Calculated properties

Compound, Symmetry, Case, Functional, Lattice constant a [Å], Lattice constant b [Å], Lattice constant c [Å], Density [g/cm³], Mean distance to the nearest neighbour [Å], Shortest distance from Nb to its first shell of neighbours [Å]
Nb4Ta2CN2, C2, uniaxial strain ε = +0.5% along [001], r²SCAN, 5.329, 9.234, 4.972, 10.50, 2.166, 2.170